{"formula": "HfO2", "case": "PKA on the Hf sublattice, monoclinic baddeleyite structure, axes a < b < c, β = 99°, bonded to 7 O, 192-atom cell at 0 K, kicked along [-0.6 -0.44 1], 25° from pointing at a bonded neighbour, on a line that passes 0.9 Å from the O atom 2.0 Å ahead", "xc": "r²SCAN molecular dynamics", "remark": "this method missed its lab check in oxides; may be off, as a trajectory didn't conserve energy well; the damage lies in a narrow window, as a stronger kick left none; from the kinematics of one head-on collision with a free atom", "kinematic threshold energy Eth of incident H ions for any lasting lattice damage [eV]": 734, "kinematic threshold energy Eth of incident He ions for any lasting lattice damage [eV]": 191, "kinematic threshold energy Eth of incident B ions for any lasting lattice damage [eV]": 76.1, "kinematic threshold energy Eth of incident F ions for any lasting lattice damage [eV]": 47.2, "kinematic threshold energy Eth of incident Ar ions for any lasting lattice damage [eV]": 27.4, "kinematic threshold energy Eth of incident As ions for any lasting lattice damage [eV]": 19.7}
{"formula": "AlSb", "sg": "F-43m", "case": "PKA on the Al sublattice, bonded to 4 Sb, 144-atom cell at 0 K, kicked about 3° off [100], 53° from pointing at a bonded neighbour, on a line that passes 2.0 Å from the Sb atom 4.7 Å ahead", "xc": "r²SCAN molecular dynamics", "remark": "not checked against measurements; from the kinematics of one head-on collision with a free atom", "kinematic threshold energy Eth of incident H ions for any lasting lattice damage [eV]": 98.7, "kinematic threshold energy Eth of incident He ions for any lasting lattice damage [eV]": 30.4, "kinematic threshold energy Eth of incident B ions for any lasting lattice damage [eV]": 16.8, "kinematic threshold energy Eth of incident F ions for any lasting lattice damage [eV]": 14.1, "kinematic threshold energy Eth of incident Ar ions for any lasting lattice damage [eV]": 14.2, "kinematic threshold energy Eth of incident As ions for any lasting lattice damage [eV]": 17.6}
{"formula": "Si3N4", "case": "PKA on the Si sublattice, β-Si3N4 structure, bonded to 4 N, 182-atom cell at 0 K, kicked along [-0.54 0.06 0.49 -1], 34° from pointing at a bonded neighbour, on a line that passes 0.3 Å from the Si atom 3.0 Å ahead", "xc": "r²SCAN molecular dynamics", "remark": "not checked against measurements; from the kinematics of one head-on collision with a free atom", "kinematic threshold energy Eth of incident H ions for any lasting lattice damage [eV]": 695, "kinematic threshold energy Eth of incident He ions for any lasting lattice damage [eV]": 213, "kinematic threshold energy Eth of incident B ions for any lasting lattice damage [eV]": 116, "kinematic threshold energy Eth of incident F ions for any lasting lattice damage [eV]": 96.6, "kinematic threshold energy Eth of incident Ar ions for any lasting lattice damage [eV]": 95.9, "kinematic threshold energy Eth of incident As ions for any lasting lattice damage [eV]": 117}